First-principles data

According to MACE-MPA-0 (machine-learned potential), AuGaAsCl [I212121] has a shear modulus (Hill average) of 9.95 GPa, a Young's modulus (Hill average) of 26.13 GPa, a Poisson's ratio (Hill average) of 0.313, a longitudinal speed of sound in a polycrystal of 2.581 km/s, a transverse speed of sound in a polycrystal of 1.347 km/s and an elastic Debye temperature of 146.8 K.
At the PET-OMat-S (machine-learned potential) level, MgCoO2 [P3m1] shows a shear modulus (Hill average) of 34.21 GPa, a Young's modulus (Hill average) of 93.76 GPa, an elastic constant C11 of 178.9 GPa, an elastic constant C12 of 111.8 GPa, an elastic constant C13 of 91.24 GPa and an elastic constant C33 of 148.6 GPa.
According to MACE-MPA-0 (machine-learned potential), B2 cobalt aluminide [Pm-3m] has a shear modulus (Hill average) of 116.0 GPa, a Young's modulus (Hill average) of 289.1 GPa, an elastic constant C11 of 307.1 GPa, an elastic constant C12 of 130.9 GPa, an elastic constant C44 of 139.5 GPa and a Poisson's ratio (Hill average) of 0.246. As measured, it has a Young's modulus of 300 GPa (B2, 250 K).
At the LDA level, cinnabar (mercury sulfide) [P3221] shows a shear modulus (Hill average) of 18.65 GPa, a Young's modulus (Hill average) of 48.31 GPa, an elastic constant C11 of 60.38 GPa, an elastic constant C12 of 20.47 GPa, an elastic constant C13 of 31.43 GPa and an elastic constant C33 of 72.23 GPa. Experimentally, it has a C11 of 35.36 GPa (α (cinnabar), single crystal, constant electric field), a C12 of 7.02 GPa (α (cinnabar), single crystal, constant electric field), a C13 of 8.66 GPa (cinnabar, single crystal) and a C33 of 50.92 GPa (cinnabar, single crystal).
According to PET-OMAD-S (machine-learned potential), CdSnSSe [Pmm2] has a shear modulus (Hill average) of 21.49 GPa, a Young's modulus (Hill average) of 56.72 GPa, a Poisson's ratio (Hill average) of 0.319, a longitudinal speed of sound in a polycrystal of 3.617 km/s, a transverse speed of sound in a polycrystal of 1.863 km/s and an elastic Debye temperature of 218.6 K.
At the r2SCAN+rVV10 level, anti-K2NiF4-type Ca4Sb2O shows a shear modulus (Hill average) of 38.05 GPa, a Young's modulus (Hill average) of 92.88 GPa, an elastic constant C11 of 115.8 GPa, an elastic constant C12 of 26.27 GPa and an elastic constant C13 of 29.10 GPa.
According to SevenNet-0+D3(BJ) (machine-learned potential), HfZrGeTiO8 [I-4] has a shear modulus (Hill average) of 54.60 GPa, a Young's modulus (Hill average) of 150.8 GPa, an elastic constant C11 of 353.4 GPa, an elastic constant C12 of 176.5 GPa, an elastic constant C13 of 133.0 GPa and an elastic constant C33 of 317.6 GPa.
At the PET-OMAD-S+D3(BJ) (machine-learned potential) level, cubic BaTiO3 [Pm-3m] shows a shear modulus (Hill average) of 117.4 GPa, a Young's modulus (Hill average) of 288.8 GPa, an elastic constant C11 of 315.9 GPa, an elastic constant C12 of 109.1 GPa and an elastic constant C44 of 127.8 GPa. In the lab, it shows a Young's modulus of 120 GPa (cubic, ceramic, above Tc), a C11 of 214 GPa (cubic), a C12 of 140 GPa (cubic) and a C44 of 119 GPa (cubic). In the lab, BaTiO3 (tetragonal, P4mm) shows a shear modulus of 67 GPa (293 K, polycrystal average from single-crystal data).
According to PET-OMAD-S+D3(BJ) (machine-learned potential), ScInN2 [R-3m] has a shear modulus (Hill average) of 114.5 GPa, a Young's modulus (Hill average) of 288.8 GPa, an elastic constant C11 of 391.7 GPa, an elastic constant C12 of 130.8 GPa, an elastic constant C13 of 104.0 GPa and an elastic constant C33 of 358.7 GPa.
According to MACE-MPA-0 (machine-learned potential), fcc Fe [Fm-3m] (remark: not the ground state) has a shear modulus (Hill average) of 75.54 GPa, a Young's modulus (Hill average) of 162.1 GPa, an elastic constant C11 of 113.5 GPa, an elastic constant C12 of 38.09 GPa, an elastic constant C44 of 119.9 GPa and a Poisson's ratio (Hill average) of 0.073. Measurements on Fe (Fm-3m) find a Young's modulus of 120 GPa (austenite (fcc), 1185 K, dynamic technique), a C11 of 154 GPa (γ (fcc), single crystal, 1428 K, adiabatic, approximate), a C12 of 122 GPa (γ (fcc), single crystal, 1428 K, adiabatic, approximate) and a C44 of 77 GPa (γ (fcc), single crystal, 1428 K, adiabatic, approximate). Measurements on Fe (bcc, Im-3m) find a Poisson's ratio of 0.293. Measurements on Fe (α, Im-3m) find a shear modulus of 82 GPa (293 K).
At the revPBE+D3(BJ) level, Cs2O6IBr [Cm] shows a shear modulus (Hill average) of 12.13 GPa, a Young's modulus (Hill average) of 30.41 GPa, a Poisson's ratio (Hill average) of 0.253, a longitudinal speed of sound in a polycrystal of 2.824 km/s and a transverse speed of sound in a polycrystal of 1.623 km/s.
At the Stillinger-Weber (force field) level, Cd4SSe2Te [P3m1] shows a shear modulus (Hill average) of 28.33 GPa, a Young's modulus (Hill average) of 71.69 GPa, an elastic constant C11 of 87.86 GPa, an elastic constant C12 of 32.28 GPa, an elastic constant C13 of 30.03 GPa and an elastic constant C33 of 97.90 GPa.
At the LDA level, Cd3ZnTe4 [P-43m] shows a shear modulus (Hill average) of 15.65 GPa, a Young's modulus (Hill average) of 42.48 GPa, an elastic constant C11 of 62.25 GPa, an elastic constant C12 of 43.03 GPa and an elastic constant C44 of 21.71 GPa.
At the MACE-MPA-0 (machine-learned potential) level, Al2GeSiO7 [Cm] shows a shear modulus (Hill average) of 79.02 GPa, a Young's modulus (Hill average) of 203.7 GPa, a Poisson's ratio (Hill average) of 0.289, a longitudinal speed of sound in a polycrystal of 8.443 km/s, a transverse speed of sound in a polycrystal of 4.600 km/s and an elastic Debye temperature of 691.5 K.
At the MACE-MPA-0 (machine-learned potential) level, Fe2Pt3Ni3 [P-4m2] shows a shear modulus (Hill average) of 89.12 GPa, a Young's modulus (Hill average) of 235.2 GPa, an elastic constant C11 of 288.1 GPa, an elastic constant C12 of 180.2 GPa, an elastic constant C13 of 174.6 GPa and an elastic constant C33 of 321.1 GPa.
According to MACE-MPA-0 (machine-learned potential), AuSbSSe [R3m] has a shear modulus (Hill average) of 5.52 GPa, a Young's modulus (Hill average) of 15.81 GPa, an elastic constant C11 of 36.68 GPa, an elastic constant C12 of 27.34 GPa, an elastic constant C13 of 38.98 GPa and an elastic constant C33 of 123.4 GPa.
At the PET-OMat-S (machine-learned potential) level, zirconium monoarsenide [Fm-3m] shows a shear modulus (Hill average) of 43.99 GPa, a Young's modulus (Hill average) of 117.9 GPa, an energy relative to the P63/mmc structure of 61.79 meV/atom, a Poisson's ratio (Hill average) of 0.340, a longitudinal speed of sound in a polycrystal of 5.184 km/s and a transverse speed of sound in a polycrystal of 2.554 km/s.
At the SevenNet-0 (machine-learned potential) level, MoWO5 [Amm2] shows a shear modulus (Hill average) of 50.76 GPa and a Young's modulus (Hill average) of 137.9 GPa.
At the PET-OMAD-S (machine-learned potential) level, InPt2 [Fd-3m] shows a shear modulus (Hill average) of 35.25 GPa, a Young's modulus (Hill average) of 98.70 GPa, an elastic constant C11 of 185.3 GPa, an elastic constant C12 of 154.2 GPa, an elastic constant C44 of 60.42 GPa and a Poisson's ratio (Hill average) of 0.400.
According to PET-OMat-S (machine-learned potential), fcc titanium has a shear modulus (Hill average) of 34.30 GPa, a Young's modulus (Hill average) of 90.77 GPa, an elastic constant C11 of 116.1 GPa, an elastic constant C12 of 70.20 GPa and an elastic constant C44 of 44.90 GPa. As measured, Ti (P63/mmc) has a shear modulus of 42 GPa (293 K) and a Young's modulus of 103 GPa (in compression).
According to PET-OMat-S+D3(BJ) (machine-learned potential), Y2Sc3N5 [R-3m] has a shear modulus (Hill average) of 139.0 GPa, a Young's modulus (Hill average) of 332.2 GPa, an elastic constant C11 of 362.8 GPa, an elastic constant C12 of 93.38 GPa, an elastic constant C13 of 87.49 GPa and an elastic constant C33 of 374.6 GPa.
At the MACE-MPA-0 (machine-learned potential) level, GeSnO4 [Cmmm] shows a shear modulus (Hill average) of 103.2 GPa and a Young's modulus (Hill average) of 262.2 GPa.
According to MACE-MPA-0 (machine-learned potential), Nb6ZnSn [Pm-3] has a shear modulus (Hill average) of 55.51 GPa, a Young's modulus (Hill average) of 143.2 GPa, an elastic constant C11 of 194.6 GPa, an elastic constant C12 of 73.02 GPa, an elastic constant C44 of 52.24 GPa and a Poisson's ratio (Hill average) of 0.290.
According to PET-MAD-S 1.6 (machine-learned potential), In2AlAs2Sb [I-4m2] has a shear modulus (Hill average) of 27.58 GPa, a Young's modulus (Hill average) of 71.13 GPa, an elastic constant C11 of 97.65 GPa, an elastic constant C12 of 28.34 GPa, an elastic constant C13 of 43.71 GPa and an elastic constant C33 of 80.80 GPa.
At the r²SCAN level, Ge3Si2C [I-4m2] shows a shear modulus (Hill average) of 74.16 GPa, a Young's modulus (Hill average) of 178.8 GPa, an elastic constant C11 of 203.5 GPa, an elastic constant C12 of 34.10 GPa, an elastic constant C13 of 62.90 GPa and an elastic constant C33 of 185.4 GPa.
According to MACE-MPA-0 (machine-learned potential), SrPbHf2O6 [Pmm2] has a shear modulus (Hill average) of 69.60 GPa, a Young's modulus (Hill average) of 180.6 GPa, a Poisson's ratio (Hill average) of 0.297, a longitudinal speed of sound in a polycrystal of 5.297 km/s, a transverse speed of sound in a polycrystal of 2.844 km/s and an elastic Debye temperature of 388.3 K.
At the PET-OMat-S (machine-learned potential) level, FePtNi6 [P4/mmm] shows a shear modulus (Hill average) of 89.16 GPa, a Young's modulus (Hill average) of 231.8 GPa, an elastic constant C11 of 264.7 GPa, an elastic constant C12 of 158.2 GPa, an elastic constant C13 of 155.5 GPa and an elastic constant C33 of 269.7 GPa.
According to SevenNet-0 (machine-learned potential), Nd2FeO4 [I4/mmm] has a shear modulus (Hill average) of 51.92 GPa, a Young's modulus (Hill average) of 138.6 GPa, an elastic constant C11 of 249.1 GPa, an elastic constant C12 of 158.1 GPa, an elastic constant C13 of 72.21 GPa and an elastic constant C33 of 193.9 GPa.
According to SevenNet-0 (machine-learned potential), Ta2GaAl [Pmmm] (remark: doubtful: it relaxed to a cell whose proportions differ from the given one's by over 8%) has a shear modulus (Hill average) of 28.78 GPa, a Young's modulus (Hill average) of 81.37 GPa, a Poisson's ratio (Hill average) of 0.413, a longitudinal speed of sound in a polycrystal of 4.121 km/s, a transverse speed of sound in a polycrystal of 1.583 km/s and an elastic Debye temperature of 209.6 K.
At the Stillinger-Weber (force field) level, Hg4TeSe2S [P-42m] shows a shear modulus (Hill average) of 18.40 GPa, a Young's modulus (Hill average) of 49.42 GPa, an elastic constant C11 of 70.70 GPa, an elastic constant C12 of 43.32 GPa, an elastic constant C13 of 43.27 GPa and an elastic constant C33 of 70.96 GPa.
At the PET-OMat-S (machine-learned potential) level, InYAl2N4 [P-42m] shows a shear modulus (Hill average) of 58.34 GPa, a Young's modulus (Hill average) of 154.3 GPa, an elastic constant C11 of 200.6 GPa, an elastic constant C12 of 109.3 GPa, an elastic constant C13 of 119.7 GPa and an elastic constant C33 of 203.9 GPa.
According to PET-OMat-S (machine-learned potential), Zr2Ti2Si3Ge [Pm] has a shear modulus (Hill average) of 78.81 GPa and a Young's modulus (Hill average) of 198.0 GPa.